Simulation summary

* Ga5O12Sc3 [Pc]: r2SCAN meta-GGA hole mass in the heaviest direction 10.38 mₑ, holes' distance to the next band at their edge 0.07 eV, electrons' least distance to the next band, among the states near their edge 1.13 eV, holes' least distance to the next band, among the states near their edge 0.00 eV, distance from the electrons' edge to the other spin's 0.00 eV, distance from the holes' edge to the other spin's 0.00 eV
* Mg3Ir5B2 [P4/mbm]: r2SCAN meta-GGA formation energy -0.48 eV/atom